First-principles data

When Ba substituting for La in orthorhombic LaFeO3 (Pnma) (1 in 8) is calculated with PBEsol+DMFT, the maximum PM-phase persistent d-shell moment is 4.545 Bohr magnetons and the largest instantaneous d-electron local moment is 4.591 Bohr magnetons. We ran r2SCAN+SOC on the (110) surface of Hf3RuPd2 (P4/mmm) (4.5 Å film) (remark: doubtful: it includes the strain energy of another functional's geometry) and found that its surface energy per unit area is 1.68 J/m². When the (001) surface of MgAu8Al2 (C2/m) (12.4 Å film) is calculated with PET-OMAD-S (machine-learned potential), the surface energy per unit area is 1.13 J/m². When Zr₅FePt₂ (Pbam) is calculated with GGA-PBEsol, the average volume per atom is 19.1 Å3/atom. We ran HSE on the (110) surface of ScIrCoIn (F-43m) (4.4 Å film) (remark: doubtful) and found that its density of electronic states g(E) within roughly 0.2 eV on either side of the Fermi level is 0.479 states/eV per atom. When a Zn-on-Au substitution (site 1 of 3) in AuSnSb (R3) (on 1 of 12 sublattice sites) is calculated with r²SCAN, the ΔE_sub is 0.23 eV. When a Ge-on-Sb substitution (site 2 of 3) in Ba₂Rh₃PdSb₄ (C222) (on 1 of 12 sublattice sites) is calculated with HSE, the density of electronic states g(E) within roughly 0.4 eV on either side of the Fermi level is 0.468 states/eV per atom. When Nb₅Au₂ (I4/mmm) is calculated with v2-sregTM, the density of electronic states g(E) within roughly 0.4 eV on either side of the Fermi level is 0.919 states/eV per atom. We ran PET-OMat-S (machine-learned potential) on a Pd-on-Ag substitution (site 3 of 3) in Ag₃Cu₃Al (R3m) (on 1 of 12 sublattice sites) and found that its ΔE_sub is -0.53 eV. When Y₅RuCu₄ (P4/mmm) is calculated with PET-OMAD-S (machine-learned potential), the shear modulus (VRH average) is 36.23 GPa, the modulus of elasticity (Hill average) is 94.13 GPa, the elastic constant C11 is 131.2 GPa, the elastic constant C12 is 51.89 GPa, the elastic constant C13 is 54.55 GPa and the elastic constant C33 is 118.9 GPa. When a 2D sheet of MoSSe (Pmmn) (4 ML) is calculated with r2SCAN+D3(BJ)-ATM, the IP is 5.34 eV. We ran rVV10 on a 2D sheet of YHBrI (P3̄m1) (2 ML) and found that its cleavage energy Ecl is 0.29 J/m². We ran r²SCAN on La substituting for Mo in wolframite-type NiMoO4 (P2/c) (1 in 4) (remark: not the ground state) and found that its total magnetic moment per cell is 5 Bohr magnetons and its largest local spin magnetic moment μ_spin is 1.634 Bohr magnetons. When a Co-on-Li substitution in NaLiZnO₂ (C2/m) (on 1 of 6 sublattice sites) is calculated with r²SCAN, the unit cell dimension a is 11.46 Å, the lattice constant b is 3.149 Å, the lattice parameter c is 6.902 Å, the average distance from the dopant site to its 4 nearest neighbors is 2.090 Å and the per-atom volume change ΔV/V0 is 3.671 %. We ran r²SCAN on a (112̄0)-oriented surface of Mg₄PtSi₂ (R3̄m) (4.4 Å thick film) and found that its avg. NN distance rNN is 2.527 Å, its z_max − z_min of the slab's atomic positions is 2.275 Å and its minimum atomic pair distance r_min is 2.381 Å. We ran GGA-PBEsol on CuCoGaO₄ (Imma) (remark: not the ground state) and found that its density of electronic states g(E) within roughly 0.4 eV on either side of the Fermi level is 0.622 states/eV per atom, its spin polarisation of the electronic states near the Fermi level is -3.55 % and its largest local spin magnetic moment μ_spin is 2.376 Bohr magnetons.